{"compound": "W", "space_group": "No. 229", "system": "solute Ag on the (110) surface, unreconstructed, with the step along [1-11], on the vicinal (5 4 -1) surface with terraces 11.6 Å wide, one Ag per 8.2 Å of step", "method": "PBEsol", "remark": "the same calculation in r2SCAN+rVV10 missed its lab check", "E_terrace − E_step (total energies at the most stable site of each kind, positive if the step is preferred) [eV]": 0.43, "change in step energy per unit length on moving Ag from the terrace to the step [meV/Å]": -52, "log10 of the step-to-terrace site occupancy ratio (most stable site of each, dilute Boltzmann estimate at 25 °C)": 7.2, "log10 of the step-to-terrace site occupancy ratio (most stable site of each, dilute Boltzmann estimate at 200 °C)": 4.6, "log10 of the step-to-terrace site occupancy ratio (most stable site of each, dilute Boltzmann estimate at 400 °C)": 3.2}
{"compound": "Cu", "space_group": "No. 225", "system": "solute Ga on the (111) surface, unreconstructed, with the B step (close-packed, with a triangular microfacet), on the vicinal (332) surface with terraces 11.7 Å wide, one Ga per 7.6 Å of step", "method": "PBEsol", "remark": "the same calculation in r2SCAN+rVV10 missed its lab check; sensitive to the k-mesh", "E_terrace − E_step (total energies at the most stable site of each kind, positive if the step is preferred) [eV]": 0.07, "change in step energy per unit length on moving Ga from the terrace to the step [meV/Å]": -10, "log10 of the step-to-terrace site occupancy ratio (most stable site of each, dilute Boltzmann estimate at 25 °C)": 1.3, "log10 of the step-to-terrace site occupancy ratio (most stable site of each, dilute Boltzmann estimate at 200 °C)": 0.8, "log10 of the step-to-terrace site occupancy ratio (most stable site of each, dilute Boltzmann estimate at 400 °C)": 0.6}